Computed values

PET-MAD-S 1.6 (machine-learned potential) predicts that Mo2GaB [#194] has a VRH shear modulus G of 81.73 GPa, a polycrystalline Young's modulus (Hill) of 212.6 GPa, an elastic stiffness c11 of 283.3 GPa, an elastic stiffness c12 of 108.1 GPa, an elastic stiffness c13 of 159.5 GPa and an elastic stiffness c33 of 189.3 GPa. SevenNet-0 (machine-learned potential) predicts that Sr2Sb2Te [#139] has a VRH shear modulus G of 8.23 GPa, a polycrystalline Young's modulus (Hill) of 22.71 GPa, an elastic stiffness c11 of 61.67 GPa, an elastic stiffness c12 of 27.32 GPa, an elastic stiffness c13 of 15.74 GPa and an elastic stiffness c33 of 48.51 GPa. HSE gives K2YScTe8 [#89] a VRH shear modulus G of 17.50 GPa, a polycrystalline Young's modulus (Hill) of 43.85 GPa, a mixing energy relative to KScTe4 and KYTe4 in the P4/nbm structure of 1.598 meV/atom, a Hill-averaged Poisson ratio of 0.253, a polycrystalline longitudinal sound velocity of 3.218 km s⁻¹ and a transverse wave speed cT in a polycrystalline solid of 1.850 km s⁻¹. PET-OMat-S+D3(BJ) (machine-learned potential) gives AlSI [#31] a VRH shear modulus G of 12.82 GPa, a polycrystalline Young's modulus (Hill) of 31.09 GPa and a Hill-averaged Poisson ratio of 0.213. r²SCAN gives LuTeH [#187] a VRH shear modulus G of 58.43 GPa, a polycrystalline Young's modulus (Hill) of 140.2 GPa, an elastic stiffness c11 of 147.1 GPa, an elastic stiffness c12 of 43.11 GPa, an elastic stiffness c13 of 39.81 GPa and an elastic stiffness c33 of 161.1 GPa. PET-OMAD-S (machine-learned potential) gives InAl2C [#194] a VRH shear modulus G of 37.30 GPa, a polycrystalline Young's modulus (Hill) of 100.0 GPa, an elastic stiffness c11 of 230.9 GPa, an elastic stiffness c12 of 91.74 GPa, an elastic stiffness c13 of 14.79 GPa and an elastic stiffness c33 of 245.9 GPa. MACE-MPA-0 (machine-learned potential) predicts that YSc3Al2N6 [#8] has a VRH shear modulus G of 85.34 GPa, a polycrystalline Young's modulus (Hill) of 216.4 GPa, a highest Gamma-point phonon wavenumber of the calculated cell of 672.4 cm^-1, a mixing energy relative to Sc2AlN3 and Y2AlN3 in the C2/m structure of 26.48 meV/atom, a Hill-averaged Poisson ratio of 0.268 and a polycrystalline longitudinal sound velocity of 7.731 km s⁻¹. SevenNet-0 (machine-learned potential) gives NbVMn2 [#123] a VRH shear modulus G of 19.75 GPa, a polycrystalline Young's modulus (Hill) of 57.47 GPa, an elastic stiffness c11 of 314.2 GPa, an elastic stiffness c12 of 144.2 GPa, an elastic stiffness c13 of 170.4 GPa and an elastic stiffness c33 of 331.4 GPa. PET-MAD-S 1.6 (machine-learned potential) gives BaMgCu2 [#194] a VRH shear modulus G of 13.91 GPa, a polycrystalline Young's modulus (Hill) of 37.44 GPa, an elastic stiffness c11 of 72.58 GPa, an elastic stiffness c12 of 42.02 GPa, an elastic stiffness c13 of 20.73 GPa and an elastic stiffness c33 of 59.73 GPa. MACE-MPA-0 (machine-learned potential) gives W2Cu5Pt7Ni2 [#121] a VRH shear modulus G of 76.10 GPa, a polycrystalline Young's modulus (Hill) of 205.1 GPa, a highest Gamma-point phonon wavenumber of the calculated cell of 218.8 cm^-1, a mixing energy relative to WPt6Ni and WCu6Ni in the P4/mmm structure of -75.44 meV/atom, a Hill-averaged Poisson ratio of 0.347 and a polycrystalline longitudinal sound velocity of 4.488 km s⁻¹. GGA-PBEsol gives CaZrGe2O7 [#5] (remark: doubtful: the cell is unstable against strain in DFT) a VRH shear modulus G of 23.58 GPa, a polycrystalline Young's modulus (Hill) of 66.49 GPa, a Hill-averaged Poisson ratio of 0.410, a polycrystalline longitudinal sound velocity of 5.940 km s⁻¹, a transverse wave speed cT in a polycrystalline solid of 2.320 km s⁻¹ and a θD^el of 329.7 K. MACE-MPA-0 (machine-learned potential) gives Sc2Mn2PbSi [#74] a VRH shear modulus G of 37.26 GPa, a polycrystalline Young's modulus (Hill) of 96.18 GPa, a highest Gamma-point phonon wavenumber of the calculated cell of 280.3 cm^-1, a mixing energy relative to ScMnPb and ScMnSi in the P4/nmm structure of 91.15 meV/atom, a Hill-averaged Poisson ratio of 0.291 and a polycrystalline longitudinal sound velocity of 4.457 km s⁻¹. PET-OMat-S (machine-learned potential) predicts that BaEu2Cu6Al3 [C2/m] has a VRH shear modulus G of 25.87 GPa, a polycrystalline Young's modulus (Hill) of 66.97 GPa, a highest Gamma-point phonon wavenumber of the calculated cell of 314.2 cm^-1, a mixing energy relative to BaCu2Al and EuCu2Al in the R-3m structure of 15.61 meV/atom, a Hill-averaged Poisson ratio of 0.294 and a polycrystalline longitudinal sound velocity of 3.863 km s⁻¹. MACE-MPA-0 (machine-learned potential) predicts that Cr3OsS4 [#2] has a VRH shear modulus G of 47.66 GPa, a polycrystalline Young's modulus (Hill) of 125.5 GPa, a highest Gamma-point phonon wavenumber of the calculated cell of 362.6 cm^-1, a Hill-averaged Poisson ratio of 0.317, a polycrystalline longitudinal sound velocity of 5.075 km s⁻¹ and a transverse wave speed cT in a polycrystalline solid of 2.626 km s⁻¹. MACE-MPA-0 (machine-learned potential) gives HfCrAl4 [#51] a VRH shear modulus G of 50.93 GPa, a polycrystalline Young's modulus (Hill) of 131.2 GPa, a Hill-averaged Poisson ratio of 0.288, a polycrystalline longitudinal sound velocity of 5.469 km s⁻¹, a transverse wave speed cT in a polycrystalline solid of 2.986 km s⁻¹ and a θD^el of 390.2 K. PET-OMAD-S (machine-learned potential) predicts that Hg2Zn2SeTe3 [#156] has a VRH shear modulus G of 16.88 GPa, a polycrystalline Young's modulus (Hill) of 45.10 GPa, an elastic stiffness c11 of 68.67 GPa, an elastic stiffness c12 of 38.74 GPa, an elastic stiffness c13 of 27.04 GPa and an elastic stiffness c33 of 90.47 GPa. SevenNet-0 (machine-learned potential) gives Mn4Co3CuZn8 [Fmmm] a VRH shear modulus G of 35.36 GPa, a polycrystalline Young's modulus (Hill) of 93.80 GPa, a highest Gamma-point phonon wavenumber of the calculated cell of 213.2 cm^-1, a Hill-averaged Poisson ratio of 0.326, a polycrystalline longitudinal sound velocity of 4.151 km s⁻¹ and a transverse wave speed cT in a polycrystalline solid of 2.107 km s⁻¹. MACE-MPA-0 (machine-learned potential) predicts that Al2Se2Te [#71] has a VRH shear modulus G of 25.06 GPa, a polycrystalline Young's modulus (Hill) of 63.27 GPa, a Hill-averaged Poisson ratio of 0.263, a polycrystalline longitudinal sound velocity of 4.081 km s⁻¹, a transverse wave speed cT in a polycrystalline solid of 2.316 km s⁻¹ and a θD^el of 265.3 K. PET-OMat-S (machine-learned potential) predicts that MnFe3 [#139] has a VRH shear modulus G of 60.44 GPa, a polycrystalline Young's modulus (Hill) of 133.2 GPa, an elastic stiffness c11 of 81.69 GPa, an elastic stiffness c12 of 57.78 GPa, an elastic stiffness c13 of 35.83 GPa and an elastic stiffness c33 of 82.16 GPa. GGA-PBEsol predicts that Cd2HgS2Se [#44] has a VRH shear modulus G of 16.15 GPa, a polycrystalline Young's modulus (Hill) of 44.31 GPa, a Hill-averaged Poisson ratio of 0.372, a polycrystalline longitudinal sound velocity of 3.621 km s⁻¹ and a transverse wave speed cT in a polycrystalline solid of 1.634 km s⁻¹. PET-OMat-S+D3(BJ) (machine-learned potential) predicts that RbAgAu2Se2 [C2/m] (remark: doubtful: it relaxed to a cell whose proportions differ from the given one's by over 8%) has a VRH shear modulus G of 8.71 GPa, a polycrystalline Young's modulus (Hill) of 22.39 GPa, a highest Gamma-point phonon wavenumber of the calculated cell of 246.9 cm^-1, a Hill-averaged Poisson ratio of 0.285, a polycrystalline longitudinal sound velocity of 1.976 km s⁻¹ and a transverse wave speed cT in a polycrystalline solid of 1.084 km s⁻¹. MACE-MPA-0 (machine-learned potential) predicts that RbAgC2 [P4/mmm] has a VRH shear modulus G of 15.34 GPa, a polycrystalline Young's modulus (Hill) of 39.93 GPa and a Hill-averaged Poisson ratio of 0.302. GGA-PBEsol gives KNa2Au3P2 [R-3m] a VRH shear modulus G of 14.14 GPa, a polycrystalline Young's modulus (Hill) of 37.48 GPa, an elastic stiffness c11 of 51.24 GPa, an elastic stiffness c12 of 26.42 GPa, an elastic stiffness c13 of 24.70 GPa and an elastic stiffness c33 of 70.73 GPa. MACE-MPA-0 (machine-learned potential) predicts that TiSnSi2O8 [Pmmm] has a VRH shear modulus G of 122.1 GPa, a polycrystalline Young's modulus (Hill) of 307.9 GPa, a highest Gamma-point phonon wavenumber of the calculated cell of 890.2 cm^-1, a Hill-averaged Poisson ratio of 0.261, a polycrystalline longitudinal sound velocity of 8.794 km s⁻¹ and a transverse wave speed cT in a polycrystalline solid of 5.000 km s⁻¹. SevenNet-0 (machine-learned potential) predicts that Mg2Y [#141] has a VRH shear modulus G of 9.28 GPa, a polycrystalline Young's modulus (Hill) of 25.73 GPa, an elastic stiffness c11 of 41.78 GPa, an elastic stiffness c12 of 37.97 GPa, an elastic stiffness c13 of 34.19 GPa and an elastic stiffness c33 of 44.13 GPa. PET-OMAD-S (machine-learned potential) gives MgN6 [#70] (remark: doubtful: it relaxed to a cell whose proportions differ from the given one's by over 8%) a VRH shear modulus G of 5.86 GPa, a polycrystalline Young's modulus (Hill) of 14.38 GPa, a highest Gamma-point phonon wavenumber of the calculated cell of 2277 cm^-1, a Hill-averaged Poisson ratio of 0.227, a polycrystalline longitudinal sound velocity of 3.388 km s⁻¹ and a transverse wave speed cT in a polycrystalline solid of 2.013 km s⁻¹. PET-MAD-S 1.6 (machine-learned potential) predicts that Zr4SnC2Se [#187] has a VRH shear modulus G of 88.56 GPa, a polycrystalline Young's modulus (Hill) of 215.4 GPa, an elastic stiffness c11 of 235.3 GPa, an elastic stiffness c12 of 60.31 GPa, an elastic stiffness c13 of 75.11 GPa and an elastic stiffness c33 of 247.1 GPa. GGA-PBEsol gives CsRbLiCdF6 [#216] a VRH shear modulus G of 16.85 GPa, a polycrystalline Young's modulus (Hill) of 44.52 GPa, a highest Gamma-point phonon wavenumber of the calculated cell of 363.5 cm^-1, a Hill-averaged Poisson ratio of 0.321, a polycrystalline longitudinal sound velocity of 3.631 km s⁻¹ and a transverse wave speed cT in a polycrystalline solid of 1.866 km s⁻¹. EAM (force field) gives CoAu8 [#139] (remark: not the ground state) a VRH shear modulus G of 33.30 GPa, a polycrystalline Young's modulus (Hill) of 93.89 GPa, an elastic stiffness c11 of 228.1 GPa, an elastic stiffness c12 of 130.5 GPa, an elastic stiffness c13 of 161.8 GPa and an elastic stiffness c33 of 198.8 GPa. Stillinger-Weber (force field) gives ZnHg2Te3 [Cmc21] a VRH shear modulus G of 16.01 GPa, a polycrystalline Young's modulus (Hill) of 42.98 GPa, a highest Gamma-point phonon wavenumber of the calculated cell of 261.4 cm^-1, a mixing energy relative to ZnTe and HgTe in the P63mc structure of 3.548 meV/atom, a Hill-averaged Poisson ratio of 0.342 and a polycrystalline longitudinal sound velocity of 3.005 km s⁻¹. GGA-PBEsol gives InSbSe2 [#166] a VRH shear modulus G of 22.50 GPa, a polycrystalline Young's modulus (Hill) of 58.12 GPa, an elastic stiffness c11 of 81.12 GPa, an elastic stiffness c12 of 26.68 GPa, an elastic stiffness c13 of 38.55 GPa and an elastic stiffness c33 of 52.90 GPa. PET-MAD-S 1.6 (machine-learned potential) predicts that RbLiH2BrCl3 [#1] has a VRH shear modulus G of 6.09 GPa, a polycrystalline Young's modulus (Hill) of 15.74 GPa, a highest Gamma-point phonon wavenumber of the calculated cell of 1410 cm^-1, a mixing energy relative to RbLiH2Cl4 and RbLiH2Br4 in the I222 structure of -0.525 meV/atom, a Hill-averaged Poisson ratio of 0.292 and a polycrystalline longitudinal sound velocity of 2.941 km s⁻¹.